rhombohedral LiYS₂ [R3̄m]; HSE06; calculated bandgap energy: 2.90 eV
delta′-strontium metasilicate; r2SCAN; D_calc: 3.98 g/cc; signed distance to the hull of all other phases (positive above): 26 meV per atom; crystal binding energy relative to isolated atoms: 6.24 eV atom⁻¹ [observed: SrSiO3 (hexagonal SrSiO3): density 3.65 g/cm³ (single crystal)]